DFT results

According to DFT-PBEsol, a (112̄0) slab of indium gallium aluminum phosphide (InGaAlP₃) (P3m1) (4.0 Å film) has a mean distance to the closest neighbouring atom of 2.329 angstrom, a film thickness (nucleus to nucleus) of 2.686 angstrom and a shortest interatomic distance of 2.284 angstrom. According to DFT-PBE, the (001) intermetallic BaSn surface (Cmcm) (7.1 Å film) has a mean distance to the closest neighbouring atom of 3.296 angstrom, a film thickness (nucleus to nucleus) of 4.857 angstrom and a shortest interatomic distance of 2.927 angstrom. At the DFT-PBEsol level, the (10-10) surface of V2WC3 (P-62c) (4.3 Å film) shows a mean distance to the closest neighbouring atom of 1.982 angstrom, a film thickness (nucleus to nucleus) of 2.625 angstrom and a shortest interatomic distance of 1.926 angstrom. According to DFT-PBE, the (100) intermetallic YPt₂Ga₂ surface (I4/mmm) (6.2 Å film) has a mean distance to the closest neighbouring atom of 2.624 angstrom, a film thickness (nucleus to nucleus) of 4.667 angstrom and a shortest interatomic distance of 2.472 angstrom. At the DFT (r2SCAN) level, the (112̄0) wurtzite indium monoarsenide surface (8.6 Å film) shows a mean distance to the closest neighbouring atom of 2.616 angstrom, a film thickness (nucleus to nucleus) of 6.951 angstrom and a shortest interatomic distance of 2.599 angstrom. According to DFT (r2SCAN), the (112̄0) Hf₂CN surface (R3̄m) (6.4 Å film) has a mean distance to the closest neighbouring atom of 2.135 angstrom, a film thickness (nucleus to nucleus) of 4.984 angstrom and a shortest interatomic distance of 2.091 angstrom. At the DFT-PBEsol level, the (001) NaCl-type calcium monotelluride surface (18.9 Å film) shows a mean distance to the closest neighbouring atom of 3.122 angstrom, a film thickness (nucleus to nucleus) of 15.92 angstrom and a shortest interatomic distance of 3.070 angstrom. At the DFT-PBE level, the (11-20) surface of wurtzite AlP (P63mc) (15.5 Å film) shows a mean distance to the closest neighbouring atom of 2.358 angstrom, a film thickness (nucleus to nucleus) of 13.94 angstrom and a shortest interatomic distance of 2.310 angstrom. At the DFT-PBEsol level, the (111) intermetallic TiAg₃ surface (Pm3̄m) (9.4 Å film) shows a mean distance to the closest neighbouring atom of 2.801 angstrom, a film thickness (nucleus to nucleus) of 7.016 angstrom and a shortest interatomic distance of 2.771 angstrom. At the DFT-PBEsol level, the (10-11) surface of trigonal Te (P3221) (11.6 Å film) shows a mean distance to the closest neighbouring atom of 2.874 angstrom, a film thickness (nucleus to nucleus) of 10.08 angstrom and a shortest interatomic distance of 2.724 angstrom. According to DFT (LDA), the (100) intermetallic W₃Mo₂ surface (C2/m) (6.4 Å film) has a mean distance to the closest neighbouring atom of 2.585 angstrom, a film thickness (nucleus to nucleus) of 4.814 angstrom and a shortest interatomic distance of 2.559 angstrom. At the DFT-PBEsol level, the (0001) hcp germanium surface (5.0 Å film) shows a mean distance to the closest neighbouring atom of 2.793 angstrom, a film thickness (nucleus to nucleus) of 2.230 angstrom and a shortest interatomic distance of 2.793 angstrom. According to DFT-PBEsol, a (010) thin film of iron nickel boride (FeNiB₂) (about 7 Å thick (on the ordered crystal's own axes), with Co for the outermost Fe) has a mean distance to the closest neighbouring atom of 1.925 angstrom, a thickness between the outermost atoms of 5.700 angstrom and a distance from a substituted site to the nearest host atom in the film of 2.008 angstrom. According to DFT-PBE, a (001) slab of strontium magnesium oxide (SrMgO₂) (Pnma) (5.7 Å film) has a mean distance to the closest neighbouring atom of 2.026 angstrom, a film thickness (nucleus to nucleus) of 4.445 angstrom and a shortest interatomic distance of 1.893 angstrom. According to DFT-PBEsol, the (110) intermetallic FePt₂Ni surface (Pmmm) (4.3 Å film) has a mean distance to the closest neighbouring atom of 2.544 angstrom, a film thickness (nucleus to nucleus) of 2.115 angstrom and a shortest interatomic distance of 2.542 angstrom. According to DFT-PBE, a (100) slab of magnesium zinc fluoride (MgZnF₄) (Cmmm) (10.1 Å film) has a mean distance to the closest neighbouring atom of 1.998 angstrom, a film thickness (nucleus to nucleus) of 9.235 angstrom and a shortest interatomic distance of 1.920 angstrom. At the DFT-PBE level, a (112̄0) slab of hafnium tungsten vanadium carbide (HfWVC₃) (P3m1) (6.3 Å film) shows a mean distance to the closest neighbouring atom of 2.031 angstrom, a film thickness (nucleus to nucleus) of 4.785 angstrom and a shortest interatomic distance of 1.932 angstrom. At the DFT-PBEsol level, the (101̄0) chromium gallium carbide MAX phase surface (7.4 Å film) shows a mean distance to the closest neighbouring atom of 2.085 angstrom, a film thickness (nucleus to nucleus) of 6.420 angstrom and a shortest interatomic distance of 1.917 angstrom. At the PBE+D3(BJ) level, a sheet of GaS (P63mc) (3 layers) shows a mean distance to the closest neighbouring atom of 2.356 angstrom, a thickness between the outermost atoms of 20.11 angstrom and an average layer spacing d_avg of 7.721 angstrom. According to DFT-PBE, the (0001) surface of Nb2Mn (P-3m1) (14.2 Å film) (remark: doubtful) has a mean distance to the closest neighbouring atom of 2.646 angstrom, a film thickness (nucleus to nucleus) of 12.89 angstrom and a shortest interatomic distance of 2.592 angstrom. At the PBE+D3(BJ) level, a freestanding sheet of indium gallium sulfide (InGaS₂) (R3m) (3 layers) shows a mean distance to the closest neighbouring atom of 2.442 angstrom, a thickness between the outermost atoms of 20.74 angstrom and an average layer spacing d_avg of 7.900 angstrom. According to DFT-PBE, the (010) surface of SnGeO4 (Cmmm) (6.6 Å film) has a mean distance to the closest neighbouring atom of 1.944 angstrom, a film thickness (nucleus to nucleus) of 6.088 angstrom and a shortest interatomic distance of 1.853 angstrom. At the DFT (r2SCAN) level, a (010) slab of mercury phosphide (HgP₄) (P2₁/c) (7.8 Å film) shows a mean distance to the closest neighbouring atom of 2.266 angstrom, a film thickness (nucleus to nucleus) of 6.954 angstrom and a shortest interatomic distance of 2.153 angstrom. According to DFT-PBE, the (100) Ga₂AlNP₂ surface (Imm2) (7.3 Å film) has a mean distance to the closest neighbouring atom of 2.127 angstrom, a film thickness (nucleus to nucleus) of 6.092 angstrom and a shortest interatomic distance of 1.864 angstrom. According to DFT (r2SCAN), the (001) surface of SrSi2 (P4332) (4.9 Å film) has a mean distance to the closest neighbouring atom of 2.610 angstrom, a film thickness (nucleus to nucleus) of 3.500 angstrom and a shortest interatomic distance of 2.323 angstrom. At the DFT-PBE level, the (100) surface of HfTiSi2 (Pmn21) (7.4 Å film) shows a mean distance to the closest neighbouring atom of 2.498 angstrom, a film thickness (nucleus to nucleus) of 5.757 angstrom and a shortest interatomic distance of 2.391 angstrom. At the DFT-PBEsol level, the (0001) surface of alpha-Zr (P63/mmc) (10.2 Å film) shows a mean distance to the closest neighbouring atom of 3.026 angstrom, a film thickness (nucleus to nucleus) of 7.465 angstrom and a shortest interatomic distance of 3.026 angstrom. According to DFT-PBE, the (112̄0) sodium yttrium sulfide surface (R3̄m) (8.0 Å film) has a mean distance to the closest neighbouring atom of 2.667 angstrom, a film thickness (nucleus to nucleus) of 6.096 angstrom and a shortest interatomic distance of 2.590 angstrom. At the DFT-PBE level, the (112̄0) Al₃PAs₂ surface (P3m1) (4.0 Å film) shows a mean distance to the closest neighbouring atom of 2.363 angstrom, a film thickness (nucleus to nucleus) of 2.545 angstrom and a shortest interatomic distance of 2.304 angstrom. At the DFT-PBE level, the (001) surface of WPt (Pmma) (15.0 Å film) shows a mean distance to the closest neighbouring atom of 2.737 angstrom, a film thickness (nucleus to nucleus) of 13.02 angstrom and a shortest interatomic distance of 2.708 angstrom. According to DFT-PBE, a (101) slab of potassium iron arsenide (KFe₂As₂) (I4/mmm) (3.6 Å film) has a mean distance to the closest neighbouring atom of 2.536 angstrom, a film thickness (nucleus to nucleus) of 2.650 angstrom and a shortest interatomic distance of 2.325 angstrom. According to DFT-PBE, the (112̄0) In₂AlP₂As surface (P3m1) (4.2 Å film) has a mean distance to the closest neighbouring atom of 2.441 angstrom, a film thickness (nucleus to nucleus) of 2.630 angstrom and a shortest interatomic distance of 2.342 angstrom.